Tl4Y3US8 [R-3m]
functional: r2SCAN+rVV10 shifted to the HSE06 gap
n⊥c (λ = 589 nm): 2.40
refractive index nc at 589 nm: 2.58

KPbCoCl5 [C2/c]
functional: r2SCAN+U+rVV10 shifted to the HSE06 gap
index of refraction for 589 nm light polarized perpendicular to the bc-plane: 1.80
refractive index nc at 589 nm: 1.82
nb(589 nm): 1.83

Tl2PuGeSe4 [P2/m]
functional: r2SCAN+rVV10 shifted to the HSE06 gap
refractive index at 589 nm for light polarized at 17° to a: 3.53
nb(589 nm): 3.91
index of refraction at 589 nm for light polarized 34° from the c-axis: 4.05

La2O2Se [P6_3/mmc]
functional: r2SCAN shifted to the HSE06 gap
n⊥c (λ = 589 nm): 2.29
refractive index nc at 589 nm: 2.36

BaPtP2O7 [Pnma]
functional: r2SCAN shifted to the HSE06 gap
RI at 589 nm (along a): 1.78
nb(589 nm): 1.90
refractive index nc at 589 nm: 1.79

KBiIn2Cl6 [R3]
functional: r2SCAN shifted to the HSE06 gap with spin–orbit coupling
n⊥c (λ = 589 nm): 2.12
refractive index nc at 589 nm: 2.10

Mg6Bi3Sb [Cmc21]
functional: r2SCAN shifted to the HSE06 gap with spin–orbit coupling
RI at 589 nm (along a): 4.24
nb(589 nm): 4.20
refractive index nc at 589 nm: 4.33

double perovskite Sr2GdTaO6
functional: r2SCAN shifted to the HSE06 gap
refractive index approximately perpendicular to (001) at a wavelength of 589 nm: 2.00
nb(589 nm): 2.00
refractive index at 589 nm for light polarized at 4° to a: 2.01

BiZnInF6 [P312]
functional: r2SCAN shifted to the HSE06 gap
n⊥c (λ = 589 nm): 1.77
refractive index nc at 589 nm: 1.75

KNaMnO2 [Cccm]
functional: r2SCAN+U shifted to the HSE06 gap
RI at 589 nm (along a): 1.84
nb(589 nm): 1.82
refractive index nc at 589 nm: 1.85

SrCuZnF6 [C2]
functional: r2SCAN shifted to the HSE06 gap
index of refraction at 589 nm for light polarized 51° from the c-axis: 1.43
refractive index n at 5° from [010] (λ = 589 nm): 1.47
refractive index at 589 nm for light polarized at 27° to a: 1.47

LiTlPo [P4/nmm]
functional: r2SCAN+rVV10 shifted to the HSE06 gap
n⊥c (λ = 589 nm): 4.87
refractive index nc at 589 nm: 5.24